First-principles data

Within HSE06, orthorhombic Ca5SSe4 [Immm] is found to have a calculated band gap of 3.07 eV. Within LDA, orthorhombic In3ScAl2Sb6 [Pmm2] is found to have a mean electron effective mass of 0.36 m_e. orthorhombic AgGe2SiP4 [Fmm2] was studied in SevenNet-0 (machine-learned potential) (remark: doubtful: it relaxed to a cell whose proportions differ from the given one's by over 8%), where its formation energy equals -0.07 eV/atom. In2PbBr2I2 [C2/m] was studied in r2SCANh, where its volume equals 39.2 Å³/atom. Within r2SCAN, orthorhombic ZrW3B4 [Pmm2] is found to have a density of states within about 0.2 eV of the Fermi level of 0.321 states/eV per atom. Within MGGAC, rhombohedral GaAlAsSb [R3m] is found to have a hole mass (harmonic mean over directions) of 0.226 m_e. Ba3Sr3AsP2Br3 [Cm] was studied in PET-MAD-S 1.6 (machine-learned potential), where its transverse speed of sound in a polycrystal equals 2.047 km/s and its elastic Debye temperature equals 206.5 K. tetragonal AgCd2AlS4 [I-42m] was studied in PET-OMat-S+D3(BJ) (machine-learned potential), where its formation energy equals -0.75 eV/atom. Within PET-MAD-S 1.6 (machine-learned potential), hexagonal Hf2ZrNbN4 [P-6m2] is found to have a bulk modulus of 231 GPa. Within r2SCAN, Si2GeAl [Cm] is found to have an electron-phonon coupling constant λ of 0.738 and an electrons' mean free path at 300 K of 7.853 nm. AgBiOTe [Cmme] (at 1.5 GPa) was studied in PBEsol, where its lowest optical phonon at the zone centre (negative if imaginary) equals -36.57 cm⁻¹. trigonal B3PAsSb [P3m1] was studied in N12 (remark: without LO-TO splitting), where its highest zone-center phonon frequency equals 774 cm-1.